Crystal; Space group; Case; Functional; Remark; Result
rhombohedral Al-Cu compound AlCu(11-20); R-3m, #166; thickness t = 4.1 Å; DFT-PBEsol; -; "mean nearest-neighbor separation 2.548 Å; extent of the slab's atomic coordinates along the surface normal 2.874 Å; shortest interatomic contact 2.499 Å"
PdAuSn8; C222; (010) surface, 11.7 Å film; DFT-PBE; -; "mean nearest-neighbor separation 2.818 Å; extent of the slab's atomic coordinates along the surface normal 8.664 Å; shortest interatomic contact 2.781 Å"
cinnabar-type mercury selenide(10-10); -; thickness t = 13.5 Å; DFT-PBEsol; -; "mean nearest-neighbor separation 2.523 Å; extent of the slab's atomic coordinates along the surface normal 12.70 Å; shortest interatomic contact 2.503 Å"
trigonal MgSSeZn(11-20); P3m1, #156; thickness t = 4.1 Å; DFT-PBE; -; "mean nearest-neighbor separation 2.335 Å; extent of the slab's atomic coordinates along the surface normal 2.415 Å; shortest interatomic contact 2.280 Å"
collapsed tetragonal Ca122(101); -; thickness t = 7.3 Å; DFT-PBEsol; doubtful; "mean nearest-neighbor separation 2.395 Å; extent of the slab's atomic coordinates along the surface normal 6.458 Å; shortest interatomic contact 2.225 Å"
orthorhombic nickel monosilicide(001); Pnma, #62; thickness t = 11.0 Å; DFT-PBEsol; -; "mean nearest-neighbor separation 2.260 Å; extent of the slab's atomic coordinates along the surface normal 9.571 Å; shortest interatomic contact 2.223 Å"
orthorhombic CHfN2Zr2(010); Immm, #71; thickness t = 9.2 Å; DFT-PBE; -; "mean nearest-neighbor separation 2.206 Å; extent of the slab's atomic coordinates along the surface normal 7.001 Å; shortest interatomic contact 2.123 Å"
monoclinic Ag-Cu-Sn compound Ag2CuSn(100); P21/m, #11; thickness t = 14.6 Å; DFT-PBEsol; -; "mean nearest-neighbor separation 2.719 Å; extent of the slab's atomic coordinates along the surface normal 12.93 Å; shortest interatomic contact 2.646 Å"
cubic aluminum phosphide(110); -; thickness t = 5.8 Å; DFT (LDA); -; "mean nearest-neighbor separation 2.327 Å; extent of the slab's atomic coordinates along the surface normal 4.207 Å; shortest interatomic contact 2.309 Å"
monoclinic BiSb3Se3Te3; Cm, #8; 2D form, thickness of 2 layers; PBE+D3(BJ); -; "mean nearest-neighbor separation 2.885 Å; separation of the outermost nuclei along the surface normal 17.55 Å; average layer spacing d_avg 9.944 Å"
trigonal zirconium tin sulfide Zr3SnS8; P-3m1, #164; 2D form, thickness of 2 layers; PBE+D3(BJ); -; "mean nearest-neighbor separation 2.568 Å; separation of the outermost nuclei along the surface normal 8.732 Å; average layer spacing d_avg 5.778 Å"
tetragonal Fe-Pt-Ni compound Fe5PtNi4(110); P4/mmm, #123; thickness t = 5.4 Å; DFT-PBEsol; -; "mean nearest-neighbor separation 2.443 Å; extent of the slab's atomic coordinates along the surface normal 3.882 Å; shortest interatomic contact 2.397 Å"
monoclinic hafnium tantalum selenide Hf3TaSe8; C2/m, #12; 2D form, thickness of 2 layers; PBE+D3(BJ); -; "mean nearest-neighbor separation 2.636 Å; separation of the outermost nuclei along the surface normal 9.362 Å; average layer spacing d_avg 6.102 Å"
rock-salt TiN; Fm-3m; (001) surface, 8.5 Å film; DFT-PBE; -; "mean nearest-neighbor separation 2.051 Å; extent of the slab's atomic coordinates along the surface normal 6.472 Å; shortest interatomic contact 1.979 Å"
tetragonal sodium tetrasulfide(110); I-42d, #122; thickness t = 6.9 Å; DFT-PBE; -; "mean nearest-neighbor separation 2.312 Å; extent of the slab's atomic coordinates along the surface normal 6.747 Å; shortest interatomic contact 2.063 Å"
titanium monosilicide; -; (100) surface slab, about 10 Å thick, with aluminum in place of the outermost silicon; DFT-PBEsol; -; "mean nearest-neighbor separation 2.468 Å; separation of the outermost nuclei along the surface normal 8.315 Å; nearest-neighbor distance between a substituted site and the rest of the film 2.446 Å"
orthorhombic GeSiTi(110); F222, #22; thickness t = 6.4 Å; DFT-PBE; -; "mean nearest-neighbor separation 2.477 Å; extent of the slab's atomic coordinates along the surface normal 6.023 Å; shortest interatomic contact 2.426 Å"
orthorhombic zirconium titanium platinum silicide ZrTiPt2Si2(100); Pmn21, #31; thickness t = 3.9 Å; DFT-PBE; -; "mean nearest-neighbor separation 2.549 Å; extent of the slab's atomic coordinates along the surface normal 2.568 Å; shortest interatomic contact 2.488 Å"
orthorhombic titanium molybdenum silicide TiMoSi2(100); Pmn21, #31; thickness t = 5.9 Å; DFT-r2SCAN; -; "mean nearest-neighbor separation 2.444 Å; extent of the slab's atomic coordinates along the surface normal 4.128 Å; shortest interatomic contact 2.396 Å"
HfZr2N3; Immm; (001) surface, 9.6 Å film; DFT-PBEsol; -; "mean nearest-neighbor separation 2.190 Å; extent of the slab's atomic coordinates along the surface normal 7.821 Å; shortest interatomic contact 2.147 Å"
rhombohedral antimony telluride; R-3m, #166; 2D form, 1 layer thick; PBE+D3(BJ); -; "mean nearest-neighbor separation 3.024 Å; separation of the outermost nuclei along the surface normal 7.406 Å; unit-cell edge length a 4.239 Å"
corundum-type gallium oxide(0001); -; thickness t = 4.5 Å; DFT-PBE; -; "mean nearest-neighbor separation 1.845 Å; extent of the slab's atomic coordinates along the surface normal 2.823 Å; shortest interatomic contact 1.807 Å"
monoclinic calcium aluminum carbide CaAl2C2(110); P2/m, #10; thickness t = 5.0 Å; DFT-PBE; -; "mean nearest-neighbor separation 2.050 Å; extent of the slab's atomic coordinates along the surface normal 3.133 Å; shortest interatomic contact 1.882 Å"
chalcopyrite copper gallium diselenide(110); I-42d, #122; thickness t = 4.0 Å; DFT-PBEsol; -; "mean nearest-neighbor separation 2.339 Å; extent of the slab's atomic coordinates along the surface normal 2.803 Å; shortest interatomic contact 2.317 Å"
wolframite-type scandium tantalate(001); -; thickness t = 5.1 Å; DFT-PBE; -; "mean nearest-neighbor separation 1.908 Å; extent of the slab's atomic coordinates along the surface normal 4.245 Å; shortest interatomic contact 1.836 Å"
hexagonal C2NbSi(10-10); P63mc, #186; thickness t = 8.3 Å; DFT-PBEsol; -; "mean nearest-neighbor separation 1.922 Å; extent of the slab's atomic coordinates along the surface normal 6.577 Å; shortest interatomic contact 1.821 Å"
trigonal CGeSi2(11-20); P3m1, #156; thickness t = 3.4 Å; DFT-PBEsol; -; "mean nearest-neighbor separation 1.983 Å; extent of the slab's atomic coordinates along the surface normal 2.866 Å; shortest interatomic contact 1.756 Å"
orthorhombic palladium monosilicide(001); -; thickness t = 9.1 Å; DFT-PBEsol; -; "mean nearest-neighbor separation 2.416 Å; extent of the slab's atomic coordinates along the surface normal 7.995 Å; shortest interatomic contact 2.398 Å"
monoclinic W-Mo compound W3Mo4(001); C2/m, #12; thickness t = 10.5 Å; DFT-PBE; -; "mean nearest-neighbor separation 2.634 Å; extent of the slab's atomic coordinates along the surface normal 9.333 Å; shortest interatomic contact 2.574 Å"
orthorhombic CNTi3W(010); Imm2, #44; thickness t = 8.6 Å; DFT-PBE; -; "mean nearest-neighbor separation 2.055 Å; extent of the slab's atomic coordinates along the surface normal 6.688 Å; shortest interatomic contact 2.005 Å"
cubic Mg-Lu-Ga compound MgLu2Ga(110); Fm-3m, #225; thickness t = 7.5 Å; DFT-PBEsol; -; "mean nearest-neighbor separation 3.007 Å; extent of the slab's atomic coordinates along the surface normal 5.930 Å; shortest interatomic contact 2.980 Å"
monoclinic Pt-Ni-Al compound PtNiAl2(100); P21, #4; thickness t = 9.5 Å; DFT-PBEsol; -; "mean nearest-neighbor separation 2.453 Å; extent of the slab's atomic coordinates along the surface normal 7.728 Å; shortest interatomic contact 2.413 Å"